non-crystalline Y0.88Ta0.12Ox by r2SCAN (remark: a learned potential made the glass) -> static dielectric constant 19.0
non-crystalline Al0.5Hf0.37Ta0.13O1.81 by r2SCAN (remark: a learned potential made the glass) -> static dielectric constant 13.4
non-crystalline Si0.67La0.33O1.83 by r2SCAN (remark: a learned potential made the glass) -> static dielectric constant 9.75
amorphous Si73Ba27 oxynitride with 22% N by r2SCAN (remark: a learned potential made the glass) -> static dielectric constant 9.06
amorphous Ge26In11Se63 by r2SCAN (remark: a learned potential made the glass) -> static dielectric constant 12.6
a-Si–Al–Ti–B–O (21.2 at.% Si, 5.2 at.% Al, 5.2 at.% Ti, 3.1 at.% B and 65.3 at.% O) by r2SCAN (remark: a learned potential made the glass) -> static dielectric constant 5.59
non-crystalline Na0.34Si0.34Al0.32O1.33 by r2SCAN (remark: a learned potential made the glass) -> static dielectric constant 6.10
non-crystalline Ti0.67Nb0.18Si0.15O2.09 by r2SCAN (remark: a learned potential made the glass) -> static dielectric constant 22.5